{"compound": "Ga₄ZnAu₃Ca₂", "space_group": "P-4m2", "method": "r2SCAN", "density of electronic states at εF [per eV per atom]": 0.40}